Computed values

Formula, Space group, System, Functional, Remark, Result
Sr2Ir2Ge2B, C2/m, -, r2SCAN, -, field gradient Vzz (Ir) 4.97 ×10²¹ V/m²; field gradient's asymmetry (Ir) 0.26
glassy InGaZnO4, -, "Mo_{In}, mean over sites", r2SCAN, the same calculation in HSE06 failed its lab check; a learned potential made the glass; only 2 of 6 sites gave a value, transition level above valence band (+1/0) 2.43 eV; transition level above valence band (+2/0) 2.29 eV
Ba2YAlS5, Cmc21, -, r2SCAN+rVV10 and r2SCAN, -, hole polaron mass 2.5 m_e
TlAuPuTe3, Cmcm, 197Au Mössbauer spectrum, r2SCAN+rVV10, -, quadrupole splitting (Au) -0.59 mm/s; field gradient Vzz (Au) -5.55 ×10²¹ V/m²; field gradient's asymmetry (Au) 0.03
Nb9O21(PO4), I-4, "W_{Nb}, site 2a at 0 0 0, in the growth that favours it most", r2SCAN with HSE06 band edges, "By its imaginary polar vibration the perfect crystal would distort at 0 K, and these numbers are for the undistorted form", formation energy with Fermi level in mid gap -1.39 eV
Fe4CoSiB2, I4/mcm, -, r2SCAN + SOC, -, "orbital moments (spins along c, Fe) 0.052 μB; orbital moments (spins along c, Si) -0.002 μB; orbital moments (spins along c, B) -0.002 μB; orbital moments (spins along a, Fe) 0.049 μB"
CrNi9Sn2, P4/mmm, -, r2SCAN + SOC, -, "orbital moments (spins along c, Cr) -0.001 μB; orbital moments (spins along a, Cr) 0.004 μB"
Ba5Ta4O15, P-3m1, "interstitial Ba, in the growth that favours it most", r2SCAN with HSE06 band edges, -, formation energy with Fermi level in mid gap 1.88 eV
RhAs2O6, C2/m, -, r2SCAN shifted to the HSE06 gap, -, calculated onset above band gap 0.38 eV; efficiency of an ideal solar cell 0.5 μm thick by direct absorption 6.0 %
La3Ag3Al, C2/m, -, r2SCAN, -, field gradient Vzz (Al) 1.50 ×10²¹ V/m²; field gradient's asymmetry (Al) 0.09; quadrupole coupling size (Al) 5.33 MHz; highest NQR line (Al) 1.59 MHz
NaCa2OsO6, P21/c, -, r2SCAN, -, field gradient Vzz (Os) 19.8 ×10²¹ V/m²; field gradient's asymmetry (Os) 0.32; quadrupole coupling size (Os) 412 MHz; highest NQR line (Os) 209 MHz
Ba2IrSbN, P4/mmm, -, r2SCAN+rVV10, -, field gradient Vzz (Ir) -65.0 ×10²¹ V/m²; field gradient's asymmetry (Ir) 0.00